First-principles data

## organosilicate glass (SiCOH) with one methyl group to three Si (modelled as Si30C10O55H30), one He atom, at one cell's lowest site, centred 3.09 Å from the nearest atom of the undisturbed glass, closest contact He to H 3.10 Å
r2SCAN on r2SCAN+rVV10 geometries results
remark: not checked against measurements; the glass is a bond-switching model
solution energy (from the free gas, negative if bound): 0.00 eV

## gas-phase ion-pair process e⁻ + Fe(CO)2(NO)2 → Fe(CO)2(NO)⁺ + NO⁻ + e⁻
ωB97M-V//ωB97X-D3(BJ) results
remark: not checked against measurements; spin-contaminated
thermochemical threshold energy at 0 K: 8.55 eV

## the aqueous cleavage of the Si-O bond of SiF3-OB(OH)3⁻ (a cluster model of borosilicate glass) by HF2⁻, 3 further explicit waters, etchant at 1 mol/L, associative path
PBE0-D3(BJ)/SMD//B3LYP-D4 results
remark: this method missed its lab check; the change with temperature is unreliable; continuum solvation is poor at so high a charge
log10 of the Eyring rate per bond in s⁻¹ (80 °C, 1 mol/L of etchant): 5.5

## bare alpha-Al2O3 (0001), surface Al atom (bonded to 3 O, and to O of the adsorbate; 0.5 Å above the adsorbate-free surface's top heavy atom) beside reacted acetic acid (split into C2H3O2 (on Al) and H (on O)), adsorbate coverage of 0.73 per nm²
r2SCAN on r2SCAN+rVV10 geometries results
remark: other products may be lower
Bader charge of Al (ground state): 2.49 e
Bader charge of Al (with the core hole, counting its charge): 2.99 e

## a single Rh adatom at a B step (with a triangular microfacet), with Ni in every second site of its edge, of Rh(111)
r2SCAN+rVV10 results
remark: functionals disagree on its spin; the slab's magnetism may be an artefact; the added element's arrangement is assumed
energy at the step's foot relative to the terrace: -0.874 eV

## amorphous TiO2 with 4.1×10¹⁴ OH/cm², MoCl5 adsorbed on a full inhibitor layer of acetic acid (bound by AcOH + OH* → C2H3O2* + H2O; 4.1 per nm²), supercell area 1.46 nm², p_gas = 10 Pa
transition-state theory on optB88-vdW//r2SCAN+rVV10 results
remark: not checked against measurements; one patch of a glass that a learned potential made; with estimated vibrations
log10 of the equilibrium fractional coverage by the intact molecule, ignoring reactions (400 °C): -6.6

## bare Ru(0001) slab, reaction [C7H5O]* + Ru(tmm)(CO)3 → [C7H5O]Ru(tmm)(CO)2* + CO (Ru(tmm)(CO)3 = tricarbonyl(trimethylenemethane)ruthenium) at a full inhibitor layer of benzaldehyde (bound by benzaldehyde → C7H5O* + ½ H2; 2.5 per nm²), supercell area 1.57 nm², p_gas = 10 Pa
transition-state theory on rev-vdW-DF2//r2SCAN+rVV10 results
remark: not checked against measurements; an unconfirmed saddle; with estimated vibrations
Arrhenius activation energy of the reaction from the adsorbed state (250 °C): 1.68 eV
log10 of the rate constant of the reaction from the adsorbed state in s⁻¹ (250 °C): -3.8
log10 of the reverse rate constant in s⁻¹ (250 °C): 8.1
log10 of the reaction probability per collision (250 °C): -16.5

## Ru(0001) (bare) against a-Si3N4 terminated by NH2 at 4.3 per nm² and NH at 4.3 per nm², initial uptake of bis(ethylcyclopentadienyl)ruthenium after the inhibitor 2,2,6,6-tetramethyl-3,5-heptanedione (enol) (100 Pa; a layer with a one-molecule gap in each cell wherever it stays), 10 Pa precursor partial pressure
transition-state theory on optB88-vdW//r2SCAN+rVV10 (no better than guessing on published processes) results
remark: r2SCAN+rVV10 missed its lab check on sticking probabilities; first steps on ideal surfaces, not a film's selectivity; one patch of a glass that a learned potential made; the limits are for a further step that takes 1 s or no time; the slab has a lower form; this approach missed its lab check on selectivity; uptake on Ru(0001) is rough; uptake on Si3N4 is rough
lower limit of log10 of the uptake rate on Ru(0001) over that on Si3N4 (150 °C): 0.0
upper limit of log10 of the uptake rate on Ru(0001) over that on Si3N4 (150 °C): 23.8

## reaction Ir(Me-amd)* → Ir* + Me-amd* on Ir(111), Me-amd: N,N'-dimethylacetamidinate
RPBE//rev-vdW-DF2 results
remark: this method puts whole depositions too far uphill
reaction energy (each species adsorbed separately): 0.82 eV

## Na–Co pair (neutral atoms, isolated), lowest-energy electronic solution found, vs. two non-interacting atoms
scalar-relativistic CCSD(T) results
remark: not checked against measurements
interaction energy (1.8 Å apart): 1.191 eV
interaction energy (2 Å apart): 0.096 eV
interaction energy (2.2 Å apart): -0.473 eV

## 3C-silicon carbide (F-43m, cubic), titanium interstitial (Ti_i), defect charge +4, concentration 1e20 cm⁻³, carrier-phonon scattering not included
HSE06 (partly with r2SCAN force constants) + T-matrix and Boltzmann transport results
remark: the same calculation in r2SCAN missed its lab check on dopants that give free carriers; the defect's scattering is probably a little low; may not be converged in the phonon mesh; from a small supercell, whose images affect the defect strongly
lattice thermal conductivity at 300 K (with only the defect's force-constant change, as if it had no mass): 282 W/(m K)

## bare Mo(110), ordered monolayer of the carboxylic acid C13H10O2 (R-COOH → RCOO* + ½ H2, R = biphenyl-4-yl), 3.58 molecules per nm², 1 per cell
r2SCAN+rVV10 on rev-vdW-DF2 geometries results
remark: this kind of calculation missed its lab check; such changes were mostly too negative; a carboxylate has bent over, and binds through its carbon too
change in work function on coating: -0.85 eV

## In-Ga-Zn oxide (amorphous, 3:2:1 metal atomic ratio), O atom (bonded to 3 In and 1 Ga; 3.30 Å from the defect) at an O vacancy (charge 0; the missing O was bonded to 2 In and 2 Ga; nearest metals In at 1.9 Å, Ga at 2.2 Å, In at 2.3 Å, Ga at 2.4 Å and In at 2.9 Å)
r²SCAN results
remark: such values missed their lab check; a learned potential made the glass
quadrupole coupling C_Q of ¹⁷O: 2.00 MHz
field-gradient asymmetry η: 0.83

## gas-phase dissociative electron attachment e⁻ + Mo(PhEt)(CO) → Mo(CO)⁻ + PhEt, PhEt: ethylbenzene
PBE0-D3(BJ)//ωB97X-D3(BJ) results
remark: not checked against measurements; the double hybrid and the other functionals disagree; a ground state's spin is unsure
thermochemical threshold energy at 0 K: 1.90 eV

## In-Ga-Zn oxide (amorphous, 2:1:2 metal atomic ratio), In atom (neighbours O at 1.97, 2.04, 2.13 and 2.17 Å; nearest metal In at 3.16 Å; 2.5 Å from the defect) at an O vacancy (charge +1; the missing O was bonded to 1 In and 3 Zn; nearest metals Zn at 1.6 Å, Zn at 1.9 Å, In at 2.5 Å, Zn at 3.2 Å and Zn at 3.5 Å)
r²SCAN results
remark: a learned potential made the glass; this form is never the stable one in HSE06
net s spin on the atom (in its PAW sphere): 0.006 electrons
net p spin on the atom (in its PAW sphere): 0.008 electrons
net d spin on the atom (in its PAW sphere): 0.005 electrons

## hydroxylated monoclinic HfO2(-111), with 2.3 terminal OH and 2.3 bridging OH per nm², surface O atom (bonded to 3 Hf, and to Si of the adsorbate; 0.9 Å below the adsorbate-free surface's top heavy atom) beside reacted Si2Cl6 (split into Cl5Si2 (on Hf and O) and Cl (on Hf)), coverage 0.76 per nm²
PBEsol ΔSCF on r2SCAN+rVV10 geometries results
remark: its lab check passed, but had no case like this; other products may be lower
core-level O 1s binding energy (from the vacuum level of the adsorbate-free surface, calibrated to one measured line): 536.06 eV
core-level O 1s binding-energy shift (relative to the substrate's own line): 0.71 eV